Simulation summary

ωB97M-V//ωB97X-D3(BJ) gives gaseous BBr (name: boron monobromide) a B 2s character of the vertically ionized orbital of 55 %, a B 2p character of the vertically ionized orbital of 23 %, a Br 4p character of the vertically ionized orbital of 17 %, a share of the vertical-ionization hole orbital not accounted for by the isolated atoms' occupied shells of 5 % and an rms radius of the hole orbital for vertical ionization of 1.5 angstrom.